{"compound": "tetragonal Sc2PdSb3", "space_group": "P-4m2", "method": "PBEsol", "E_form [eV/atom]": -0.65}
{"compound": "Mg4CdS3Se2", "space_group": "R3m", "method": "r2SCAN", "conduction-band effective mass [m_e]": 0.35}
{"compound": "trigonal Ti2PdNi3Al2", "space_group": "P3m1", "system": "-2% axial strain in the [1-100] direction", "method": "r2SCAN", "volume [Å³/atom]": 13.7}
{"compound": "tetragonal Pd2Ni2GeSi", "space_group": "P4mm", "method": "PBEsol", "near-Fermi-level density of states (DOS, window half-width ≈ 0.2 eV) [states/eV per atom]": 0.153}
{"compound": "SrNi2Si2", "space_group": "I4/mmm", "method": "SevenNet-0 (machine-learned potential)", "elastic modulus C44 [GPa]": 30.35, "Poisson's ratio (Hill)": 0.327, "longitudinal sound velocity v_l (polycrystalline) [km s⁻¹]": 4.769, "speed of sound (shear waves, polycrystal) [km s⁻¹]": 2.419, "Debye temperature from elastic wave velocities [K]": 315.6}
{"compound": "monoclinic BeCu2PbTe4", "space_group": "C2", "method": "optPBE-vdW", "near-Fermi-level density of states (DOS, window half-width ≈ 0.4 eV) [states/eV per atom]": 0.380}
{"compound": "orthorhombic Ta2Mn3Al", "space_group": "Cmmm", "system": "(001) in-plane biaxial strain of +2.4%", "method": "MACE-MPA-0 (machine-learned potential)", "volume [Å³/atom]": 14.3}
{"compound": "rhombohedral Co3Al3Si", "space_group": "R-3m", "method": "HSE06", "elastic modulus C13 [GPa]": 90.09, "elastic modulus C33 [GPa]": 311.2, "elastic modulus C44 [GPa]": 90.31, "largest local spin magnetic moment μ_spin [Bohr magnetons]": 0.663, "Poisson's ratio (Hill)": 0.258, "longitudinal sound velocity v_l (polycrystalline) [km s⁻¹]": 7.418}
{"compound": "trigonal Hf3ZrC2Te2", "space_group": "P3m1", "method": "r2SCAN", "volume [Å³/atom]": 17.7}
{"compound": "Cu12Sn3Sb", "space_group": "Fmm2", "method": "PBEsol", "mass per unit volume [g cm⁻³]": 9.235, "mean nearest-neighbour (NN) spacing [Å]": 2.597, "lattice parameter a [Å]": 8.505, "lattice parameter b [Å]": 10.92, "lattice constant c [Å]": 9.608, "mean distance between the copper site and the 12 closest atoms [Å]": 2.697}
{"compound": "Pb3O4", "space_group": "P42/mbc", "system": "+2% biaxial strain in the (100) plane", "method": "SevenNet-0 (machine-learned potential)", "energy relative to the unstrained structure [meV atom⁻¹]": 1.798, "avg. in-plane stress (+ = tension) [GPa]": 0.786}
{"compound": "orthorhombic K2SI3Br3", "space_group": "Fmm2", "system": "(001) in-plane biaxial strain of +2.4%", "method": "r2SCAN+D3(BJ)", "conduction-band effective mass [m_e]": 0.32}
{"compound": "rhombohedral B7P4Sb3", "space_group": "R3m", "method": "r2SCAN", "mass per unit volume [g cm⁻³]": 4.658, "mean nearest-neighbour (NN) spacing [Å]": 2.026, "lattice parameter a [Å]": 3.436, "lattice constant c [Å]": 59.07, "mean distance between the boron site and the 4 closest atoms [Å]": 2.109}
{"compound": "trigonal CoIr3Ge2", "space_group": "P3m1", "method": "PET-OMat-S (machine-learned potential)", "G_Hill [GPa]": 61.39, "Young's modulus E in the Hill approximation [GPa]": 167.1, "elastic modulus C11 [GPa]": 323.4, "elastic modulus C12 [GPa]": 207.2, "elastic modulus C13 [GPa]": 143.8, "elastic modulus C33 [GPa]": 225.6}
{"compound": "monoclinic NdMnOTe2", "space_group": "C2/m", "method": "PET-OMat-S (machine-learned potential)", "lowest optical-branch frequency at the BZ center (negative for an imaginary mode) [cm-1]": 45.04}
{"compound": "trigonal Ti2ZrSe5Te", "space_group": "P3m1", "system": "(0001) in-plane biaxial strain of +3%", "method": "LDA", "remark": "doubtful: the average over energy may be far from the value at the Fermi level itself, and can even change the other way", "near-Fermi-level density of states (DOS, window half-width ≈ 0.2 eV) [states/eV per atom]": 0.305}
{"compound": "tetragonal Sb5Te2", "space_group": "I4/mmm", "method": "rev-vdW-DF2", "E_form [eV/atom]": 0.17}
{"compound": "monoclinic As7PS12", "space_group": "Pm", "method": "HSE06+D3", "volume [Å³/atom]": 21.8}
{"compound": "tetragonal MnCo4Fe4", "space_group": "I4/mmm", "method": "MACE-MPA-0 (machine-learned potential)", "E_form [eV/atom]": 0.05}
{"compound": "tetragonal Ta2Co2AlP", "space_group": "I-42d", "method": "r2SCAN", "remark": "doubtful", "conduction-band effective mass [m_e]": 1.14}
{"compound": "monoclinic K2PdHg2Cl8", "space_group": "C2/m", "method": "PBEsol", "volume [Å³/atom]": 26.3}
{"compound": "tetragonal ordered Cd0.25Hg0.75Te", "space_group": "I-42m", "system": "(100) in-plane biaxial strain of -1%", "method": "Stillinger-Weber (force field)", "energy relative to the unstrained structure [meV atom⁻¹]": 1.110, "avg. in-plane stress (+ = tension) [GPa]": -0.530}
{"compound": "L12 Ni3In", "system": "↑↓↑↓ spin stacking of (111) planes", "method": "r2SCAN", "remark": "doubtful: the run may have ended in a false, metastable or unconverged electronic or spin state", "near-Fermi-level density of states (DOS, window half-width ≈ 0.4 eV) [states/eV per atom]": 1.056, "ΔE relative to the ferromagnetic (FM) start [meV per Ni atom]": 22.74}
{"compound": "orthorhombic Ti2MoGe6", "space_group": "C222", "system": "lattice parameters set to V2MoGe6 values", "method": "WC", "near-Fermi-level density of states (DOS, window half-width ≈ 0.2 eV) [states/eV per atom]": 0.312}